Calculated properties

| Compound | Case | Functional | Remark | Result |
|---|---|---|---|---|
| V_O–N complex near the a-SiO2/a-InGaZnO4 interface, model 2 | a-InGaZnO4 side of interface 2, d = 0.5 Å | HISS | one site in one model; the defect moves or rebonds away from this site; a lower structure may be missing; includes a wider rearrangement of the stack; not checked against measurements | reaction energy for defect passivation using N2 molecules as source or sink of atoms, Fermi level at the middle of the amorphous InGaZnO4 band gap (exothermic negative) 3.08 eV; ΔE of the reaction defect + NH3 → passivated defect + 3/2 H2 at EF = midgap of amorphous InGaZnO4 (ΔE < 0 exothermic) 4.31 eV |
| EtSH adsorbed on amorphous HfO2 with 6.7 F per nm² | molecular adsorbate, areal density 0.84 nm⁻² | r2SCAN+rVV10 | not checked against measurements; one small patch, and a learned potential made the glass; the surface is metastable, as it has a lower form | Ead (negative values indicate attraction to the surface) -1.18 eV |
| surface step Ru(OH)* + H* → Ru* + H2O* on the Ru(10-15) surface | - | RPBE//rev-vdW-DF2 | this method puts whole depositions too far uphill | reaction energy at infinite separation of the adsorbed species 0.58 eV |
| single Cu adatom on Cu(100) with 25% of the surface-layer atoms replaced by Ti | - | r2SCAN+rVV10 | this method missed its lab check on metal adatoms; the added element's arrangement is assumed | atomic adsorption energy with respect to the isolated atom (negative means binding) -3.607 eV |
| uncovered (111) face of CoSi2 with a terminal silicon–cobalt–silicon trilayer | Al atom (in CH3Al; bonded to C, and to 3 Si and 3 Co of the surface) of reacted AlMe3 (split into CH3Al (on Co and Si) and 2 × CH3 (on Si)), coverage 0.91 × 10¹⁴ cm⁻² | RPBE ΔSCF on r2SCAN+rVV10 geometries | its lab check passed, but had no case like this; its calibration, in a metal, may not carry over; other products may be lower | Al 2p3/2 core-level binding energy (CLBE, Fermi-level reference, aligned to one measured peak) 72.65 eV |
| SF4 adsorbed on Si(111), with one H on each top Si atom | coverage 0.87 per nm², intact | r2SCAN+rVV10 | not checked against measurements | Ead (negative values indicate attraction to the surface) -0.20 eV |
| gas-phase dissociation SiF(NHMe) → SiF + NHMe | - | B2GP-PLYP-D3(BJ)//ωB97X-D3(BJ) | not checked against measurements | bond dissociation energy (BDE) at 0 K 4.38 eV |
| F-for-O substitution in amorphous In-Ga oxide with 2 In to every 1 Ga | in place of an O atom that had two Ga neighbors at 1.86 and 1.94 Å and one In neighbor at 2.26 Å | DD-PBE0 | a learned potential made the glass; not checked against measurements; one site in one model; includes a lasting rearrangement of the glass | (1+/1-) level's depth below the conduction band minimum -0.88 eV |
| CsCl-type OsAl(110) with one adsorbed O atom per cell | 102 Å² surface cell | r2SCAN | the bare face reconstructs in this cell | mean interatomic distance of bonded Al–O pairs linking added atoms and substrate 1.80 angstrom; mean interatomic distance of bonded Os–O pairs linking added atoms and substrate 2.03 angstrom |
| amorphous SiO2 with 4.1×10¹⁴ OH/cm² | reaction O-H* + Hf(NMe2)4 → O-Hf(NMe2)3* + HNMe2 (Hf(NMe2)4 = tetrakis(dimethylamido)hafnium) at a full inhibitor layer of butyltrihydroxysilane (bound by Si(nBu)(OH)3 + H* → SiC4H11O2* + H2O; 2.8 per nm²), less one molecule per cell,, in-plane cell area 1.45 nm² | r2SCAN+rVV10 | not checked against measurements; one patch of a glass that a learned potential made; the slab has a lower form | energy of the adsorbed products relative to the separated reactants -2.73 eV; ΔE, separated reactants → separated products -1.94 eV |
| gaseous ZnMe(dmae)⁺ | doublet, rearranged, cation of: (2-dimethylaminoethoxo)(methyl)zinc | ωB97X-D3(BJ) | - | Hirshfeld charge q(Zn) 0.59 e; Hirshfeld spin population on the Zn atom 0.00 |
| the gas-phase dissociation InCl2(OH)⁻ → InCl(OH) + Cl⁻ | - | ωB97M-V//ωB97X-D3(BJ) | not checked against measurements | ΔE_diss(0 K) 2.24 eV |
| (101)-oriented anatase-phase TiO2 with HBr adsorbed on its previously bare surface at an areal density of 2.6 nm⁻² | reaction HBr(g) → HBr(surface, split or whole), 1.16 nm² slab cell | r2SCAN+rVV10 | not checked against measurements | integral reaction energy at this coverage, averaged from zero coverage -1.28 eV; interval-averaged reaction energy (coverage from 1.7/nm² to the current coverage) -1.32 eV |
| aqueous Si-O scission with OH⁻ as the etching species (Si(OH)3-OSiH3 cluster for SiO2) | explicit solvation by 4 further H2O, 1 mol dm⁻³ etchant, by an associative mechanism | ωB97M-V/C-PCM//B3LYP-D4 | this method missed its lab check | ΔG‡(25 °C, largest rise from reactants or any earlier minimum) 58.2 kJ/mol; log10 of the Eyring rate constant per bond (s⁻¹) at 25 °C and 1 M etchant 2.6 |
| gaseous Fe(CO)2(NH3) | name: amminedicarbonyliron | ωB97M-V//ωB97X-D3(BJ) | not checked against measurements; spin-contaminated; a ground state's spin is unsure | electron affinity E(optimized neutral) − E(optimized anion) 0.18 eV |
| amorphous Ga2O3 | Ga atom (bonded to 4 O; 3.29 Å from the defect) at interstitial H (charge -1; as a hydroxyl; nearest metals Ga at 2.6 Å, Ga at 2.6 Å, Ga at 2.8 Å, Ga at 2.9 Å and Ga at 3.1 Å) | HSE06 on r2SCAN geometries | such values missed their lab check; a learned potential made the glass; metals trap two of the electrons, and in HSE06 such forms are almost never as stable as charge +1; includes a lasting rearrangement of the glass | C_Q(⁷¹Ga) 17.9 MHz |
| α-GaN | P-vacancy pair (P_N–V_N), charge-state-specific ground-state geometry | HSE06 | not checked against measurements | shift of the defect formation energy on -1.5% hydrostatic volume change, q = -1, Fermi level pinned at the valence band maximum 236 meV; shift of the defect formation energy on +1.5% hydrostatic volume change, q = -1, Fermi level pinned at the valence band maximum -241 meV; strain-induced shift in formation energy under -2% in-plane biaxial strain on (001), q = -1, EF = E_VBM 242 meV; strain-induced shift in formation energy under +2% in-plane biaxial strain on (001), q = -1, EF = E_VBM -503 meV; E_form(ε = -1%) − E_form(ε = 0), uniaxial σ ∥ [100], q = -1, EF = EV, lowest-energy orientation -90 meV; E_form(ε = +1%) − E_form(ε = 0), uniaxial σ ∥ [100], q = -1, EF = EV, lowest-energy orientation -143 meV |
| M-phase (P21/c) ZrO2 (001) film with 2 layers of metal ions and vacuum on both sides | in-plane lattice constants optimized, areas taken before relaxation, unpassivated | r2SCAN+rVV10 | not checked against measurements; the film left that phase as it relaxed, and what it became depends on the search | ECoN in cation layer 1 from the surface (mean of both sides) 4.9 |
| am-InGaZnO4 | O atom (bonded to 1 In, 1 Ga and 1 Zn; 2.55 Å from the defect) at an O vacancy holding one H (charge -1; as H on metal; the missing O was bonded to 1 Ga and 2 Zn; nearest metals Zn at 1.9 Å, Ga at 2.0 Å, Zn at 2.1 Å, Ga at 2.6 Å and Zn at 2.9 Å) | HSE06 on r2SCAN geometries | such values missed their lab check; a learned potential made the glass; metals trap two of the electrons, and in HSE06 such forms are almost never as stable as charge +1; includes a lasting rearrangement of the glass | oxygen-17 quadrupolar coupling C_Q 4.82 MHz |
| dissociation of adsorbed CH3NH2 into CH3NH* and H* on Al-terminated Al3Ti(110) | - | RPBE//rev-vdW-DF2 | not checked against measurements | reaction energy at infinite separation of the adsorbed species -0.07 eV |
| pristine Mo(110) | reaction Mo(MeCp)(CO)2(NO) → O* + C8H7MoNO2* (Mo(MeCp)(CO)2(NO) = dicarbonyl(methylcyclopentadienyl)(nitrosyl)molybdenum), in-plane cell area 1.12 nm² | r2SCAN+rVV10 | - | qB(reacting Mo, TS) from Bader charge analysis 0.41 e; qB(reacting N, TS) from Bader charge analysis -0.97 e; qB(reacting O, TS) from Bader charge analysis -0.77 e |
| amorphous phase of In-Ga-Zn-O with 1:3:2 cation stoichiometry | O atom (bonded to 2 Ga and 1 Zn; 3.49 Å from the defect) at interstitial H (charge -1; as H on metal; nearest metals Ga at 1.6 Å, Ga at 2.5 Å, Zn at 2.8 Å, Zn at 2.9 Å and Zn at 3.4 Å) | r2SCAN | not checked against measurements; a learned potential made the glass; usually not the lowest form at this charge; includes a lasting rearrangement of the glass; without the cell's charged background, about 0.2 eV higher per unit of positive charge; with the core hole its sign may differ | initial-state O 1s core-level binding energy shift relative to the O average in the defect-free film -0.26 eV; initial-state O 1s core-level binding energy shift relative to the same atom in the defect-free structure 0.00 eV |
| oxygen at the coincidence-lattice interface of molybdenum (110) with the tantalum-terminated (0001) face of WC-type TaN | A = 1.05 nm² per solute, coincidence lattice of 15:14 surface meshes, azimuthal rotation 0.4°, TaN strained by 1.4% and -0.7% | RPBE | the same calculation in r2SCAN missed its lab check; an idealized interface, with no sites tried inside the TaN | ΔW_sep per solute atom (Rice-Wang), solute on the TaN fracture surface, negative for embrittlement -3.07 eV |
| gas-phase dissociative ionization e⁻ + SnCl2(SMe2) → SnCl(SMe2) + Cl⁺ + 2 e⁻ | - | PBE0-D3(BJ)//ωB97X-D3(BJ) | not checked against measurements | thermochemical threshold at 0 K 16.98 eV |